Q: What does DFT-r2SCAN give for Ta2V3Ge in R-3m?
A: The density of electronic states g(E) within roughly 0.2 eV on either side of the Fermi level is 0.923 states/eV per atom, the free-carrier plasma energy averaged over all directions is 3.158 eV, the ab-plane unscreened plasma frequency is 3.102 eV, the c-axis Drude plasma frequency is 3.267 eV, the ⟨ρλ⟩ (orientational average) is 13.94 10⁻¹⁶ Ω m² and the basal-plane ρλ is 14.11 10⁻¹⁶ Ω m².

Task: estimate the DFT-HSE06 result for Ti4Zn in I4/mmm (remark: doubtful: it relaxed to a cell whose proportions differ from the given one's by over 8%).
Answer: density of electronic states g(E) within roughly 0.2 eV on either side of the Fermi level 0.746 states/eV per atom, shear modulus (VRH average) 68.82 GPa, E_VRH 173.8 GPa, elastic stiffness coefficient c11 229.6 GPa, elastic stiffness coefficient c12 29.50 GPa and elastic stiffness coefficient c13 108.2 GPa

Q: What does HSE12 give for Fr2WOCl5 in I4mm (biaxially strained by +1% in the (001) plane) (remark: doubtful: the average over energy may be far from the value at the Fermi level itself, and can even change the other way)?
A: The density of electronic states g(E) within roughly 0.2 eV on either side of the Fermi level is 0.502 states/eV per atom.

Task: estimate the TM result for LaZnAl in Imm2 (biaxially strained by +2% in the (001) plane).
Answer: density of electronic states g(E) within roughly 0.2 eV on either side of the Fermi level 0.482 states/eV per atom

Task: estimate the DFT (LDA) result for Pt5Sn2 in P4/mmm.
Answer: density of electronic states g(E) within roughly 0.2 eV on either side of the Fermi level 0.202 states/eV per atom

Task: estimate the DFT-PBEsol result for NiAu3 in P4/mmm (-4.5% biaxial strain in (001), no Poisson relaxation).
Answer: density of electronic states g(E) within roughly 0.2 eV on either side of the Fermi level 0.480 states/eV per atom, average Fermi velocity 6.202 10⁵ m/s, energy relative to the unstrained structure 84.53 meV per atom and mean in-plane normal stress in the tension-positive convention -22.27 GPa

Q: What does DFT-r2SCAN give for NbMoPd in P4/nmm (biaxially strained by -1% in the (001) plane)?
A: The density of electronic states g(E) within roughly 0.2 eV on either side of the Fermi level is 0.617 states/eV per atom, the energy relative to the unstrained structure is 3.182 meV per atom and the mean in-plane normal stress in the tension-positive convention is -3.307 GPa.

Q: What does rVV10 give for Ti4ZnAlN2 in P-6m2?
A: The density of electronic states g(E) within roughly 0.2 eV on either side of the Fermi level is 0.441 states/eV per atom.

Q: What does DFT-HSE06 give for NbMo3CN3 in P3m1?
A: The density of electronic states g(E) within roughly 0.2 eV on either side of the Fermi level is 0.237 states/eV per atom.

Task: estimate the DFT-HSE06 result for CoSn4 in Ccce.
Answer: density of electronic states g(E) within roughly 0.2 eV on either side of the Fermi level 0.257 states/eV per atom

Task: estimate the DFT-PBEsol result for Hf3Rh in Fm-3m.
Answer: density of electronic states g(E) within roughly 0.2 eV on either side of the Fermi level 1.248 states/eV per atom, average Fermi velocity 3.834 10⁵ m/s, shear modulus (VRH average) 42.19 GPa, E_VRH 115.2 GPa, elastic stiffness coefficient c11 180.6 GPa and elastic stiffness coefficient c12 124.5 GPa

Q: What does DFT-PBEsol give for CrCoPt2 in P4/mmm (remark: doubtful)?
A: The density of electronic states g(E) within roughly 0.2 eV on either side of the Fermi level is 0.997 states/eV per atom, the average Fermi velocity is 3.176 10⁵ m/s, the spin polarization ratio near the Fermi energy is 87.60 % and the largest atomic spin magnetic moment is 2.579 Bohr magnetons.

Task: estimate the DFT-PBEsol result for YHf2N3 in P-3m1.
Answer: density of electronic states g(E) within roughly 0.2 eV on either side of the Fermi level 0.245 states/eV per atom, shear modulus (VRH average) 167.9 GPa, E_VRH 409.3 GPa, elastic stiffness coefficient c11 455.6 GPa, elastic stiffness coefficient c12 122.6 GPa and elastic stiffness coefficient c13 147.9 GPa

Task: estimate the DFT-PBEsol result for Zr4MgSn in I422 (constrained to the Zr4AlSn lattice).
Answer: density of electronic states g(E) within roughly 0.2 eV on either side of the Fermi level 0.984 states/eV per atom, free-carrier plasma energy averaged over all directions 2.621 eV, ab-plane unscreened plasma frequency 2.327 eV, c-axis Drude plasma frequency 3.126 eV, ⟨ρλ⟩ (orientational average) 19.28 10⁻¹⁶ Ω m² and basal-plane ρλ 24.09 10⁻¹⁶ Ω m²

Q: What does OFR2 give for BaPdSnSi2 in I4mm (+3% [001]/[110] shear strain)?
A: The density of electronic states g(E) within roughly 0.2 eV on either side of the Fermi level is 0.358 states/eV per atom, the energy relative to the unstrained structure is 2.998 meV per atom and the tangential stress is 1.388 GPa.

Q: What does r2SCAN+D3(BJ)+SOC give for Zr2Ir in I4/mmm?
A: The density of electronic states g(E) within roughly 0.2 eV on either side of the Fermi level is 0.619 states/eV per atom and the average Fermi velocity is 4.034 10⁵ m/s.

Task: estimate the DFT-PBEsol result for Ra2ZnSeO6 in Fm-3m (on the lattice of Ra2ZnTeO6).
Answer: density of electronic states g(E) within roughly 0.2 eV on either side of the Fermi level 0.476 states/eV per atom

Q: What does LDA (VWN) give for CuNiSb in P4/nmm (constrained to the RhNiSb lattice)?
A: The density of electronic states g(E) within roughly 0.2 eV on either side of the Fermi level is 0.648 states/eV per atom.

Task: estimate the N12 result for YAlSi in P4/nmm.
Answer: density of electronic states g(E) within roughly 0.2 eV on either side of the Fermi level 0.479 states/eV per atom

Q: What does AM05 give for W in Pm-3n (+1.5% biaxial strain in the (001) plane, other dimensions held)?
A: The density of electronic states g(E) within roughly 0.2 eV on either side of the Fermi level is 0.310 states/eV per atom, the energy relative to the unstrained structure is 17.17 meV per atom and the mean in-plane normal stress in the tension-positive convention is 11.42 GPa.

Q: What does DFT-r2SCAN give for AuNiO2 in P6_3/mmc?
A: The density of electronic states g(E) within roughly 0.2 eV on either side of the Fermi level is 0.435 states/eV per atom, the spin polarization ratio near the Fermi energy is 74.83 % and the largest atomic spin magnetic moment is 1.146 Bohr magnetons.

Q: What does OFR2 give for Rh2PtInB in P4/mmm (remark: doubtful: the average over energy may be far from the value at the Fermi level itself, and can even change the other way)?
A: The density of electronic states g(E) within roughly 0.2 eV on either side of the Fermi level is 0.176 states/eV per atom.

Task: estimate the DFT-PBEsol result for La2ZnGa in Pmm2.
Answer: density of electronic states g(E) within roughly 0.2 eV on either side of the Fermi level 0.814 states/eV per atom, average Fermi velocity 2.777 10⁵ m/s, shear modulus (VRH average) 19.02 GPa, E_VRH 49.85 GPa, free-carrier plasma energy averaged over all directions 3.128 eV and ⟨ρλ⟩ (orientational average) 16.67 10⁻¹⁶ Ω m²

Task: estimate the DFT (LDA) result for Zr2InAl in P4/mmm (-1% biaxial strain in the (100) plane).
Answer: density of electronic states g(E) within roughly 0.2 eV on either side of the Fermi level 0.712 states/eV per atom, average Fermi velocity 3.906 10⁵ m/s, energy relative to the unstrained structure 2.278 meV per atom and mean in-plane normal stress in the tension-positive convention -2.000 GPa

Task: estimate the DFT-HSE06 result for NiCo5 in P2/m.
Answer: density of electronic states g(E) within roughly 0.2 eV on either side of the Fermi level 0.253 states/eV per atom, spin polarization ratio near the Fermi energy -19.75 % and largest atomic spin magnetic moment 2.180 Bohr magnetons

Task: estimate the rev-vdW-DF2 result for WTi3C4 in I4/mmm.
Answer: density of electronic states g(E) within roughly 0.2 eV on either side of the Fermi level 0.299 states/eV per atom

Task: estimate the DFT-r2SCAN result for Ti5Mo in Cmmm.
Answer: density of electronic states g(E) within roughly 0.2 eV on either side of the Fermi level 1.228 states/eV per atom

Q: What does DFT (LDA) give for Mg2AuN in R3m?
A: The density of electronic states g(E) within roughly 0.2 eV on either side of the Fermi level is 0.144 states/eV per atom.

Task: estimate the DFT-HSE06 result for PdMnO2 in R-3m (remark: doubtful: the run may have ended in a false, metastable or unconverged electronic or spin state).
Answer: density of electronic states g(E) within roughly 0.2 eV on either side of the Fermi level 0.281 states/eV per atom and spin polarization ratio near the Fermi energy 68.04 %

Q: What does DFT (LDA) give for Sc6O in P-31m?
A: The density of electronic states g(E) within roughly 0.2 eV on either side of the Fermi level is 1.431 states/eV per atom.

Q: What does WC give for Cu3Al5 in P-6m2 (constrained to the Ag3Al5 lattice)?
A: The density of electronic states g(E) within roughly 0.2 eV on either side of the Fermi level is 0.348 states/eV per atom.

Task: estimate the DFT (LDA) result for VNi2Al in Fm-3m.
Answer: density of electronic states g(E) within roughly 0.2 eV on either side of the Fermi level 0.965 states/eV per atom and average Fermi velocity 2.306 10⁵ m/s